At the r2SCAN level, TaNbPd (#129) shows a lattice constant a of 3.289 Å, a lattice constant c of 9.384 Å, a density of 12.44 g/cm³ and a mean distance to the nearest neighbour of 2.746 Å. At the r2SCAN level, La2Al2S (#12) shows a lattice constant a of 7.532 Å, a lattice constant b of 4.354 Å, a lattice constant c of 8.254 Å, a density of 4.686 g/cm³, a mean distance to the nearest neighbour of 2.820 Å and a mean distance from S to its 6 nearest neighbours of 3.016 Å. At the r2SCAN level, HfZrGe2O8 (#119) shows a lattice constant a of 6.692 Å, a lattice constant c of 6.267 Å, a density of 6.426 g/cm³, a mean distance to the nearest neighbour of 1.806 Å, a shortest distance from Zr to its first shell of neighbours of 2.126 Å and a longest distance from Zr to its first shell of neighbours of 2.305 Å. At the r2SCAN level, SrAgZnGa (#8) shows a lattice constant a of 7.734 Å, a lattice constant b of 4.466 Å, a lattice constant c of 6.073 Å, a density of 5.782 g/cm³, a mean distance to the nearest neighbour of 2.789 Å and a mean distance from Ag to its 6 nearest neighbours of 2.714 Å. According to HSE06, CdMg3O4 (#115) has a lattice constant a of 3.309 Å, a lattice constant c of 9.400 Å, a density of 4.022 g/cm³ and a mean distance to the nearest neighbour of 2.005 Å. At the r2SCAN+D3(BJ) level, TaS2 (#166) (-1.6% biaxial strain in the (0001) plane) shows a lattice constant a of 3.308 Å, a lattice constant c of 18.24 Å, a density of 7.062 g/cm³, a mean distance to the nearest neighbour of 2.454 Å, a shortest distance from S to its first shell of neighbours of 2.454 Å and a longest distance from S to its first shell of neighbours of 2.454 Å. Experimentally, unstrained TaS2 (β, hexagonal) has a density of 7.05 g/cm³. At the r2SCAN level, RbHS (#11) shows a lattice constant a of 4.594 Å, a lattice constant b of 5.134 Å, a lattice constant c of 6.900 Å, a density of 2.469 g/cm³, a mean distance to the nearest neighbour of 1.918 Å and a β of the conventional cell of 101.6 °. At the r2SCAN level, Cd2Sn2AsP2Sb (#5) shows a lattice constant a of 13.51 Å, a lattice constant b of 6.084 Å, a lattice constant c of 6.181 Å, a density of 5.276 g/cm³, a mean distance to the nearest neighbour of 2.602 Å and a β of the conventional cell of 116.7 °.